Calculated properties

Formula  Symmetry  System  Method  Electron effective mass m* [m_0]
monoclinic LiYO2  -  (001) in-plane biaxial strain of +2.4%, no out-of-plane cell relaxation  vdW-DF-cx  0.47
Sc3TaO7  C2221  +1.6% biaxial strain in the (010) plane, other dimensions held  mBJ  1.59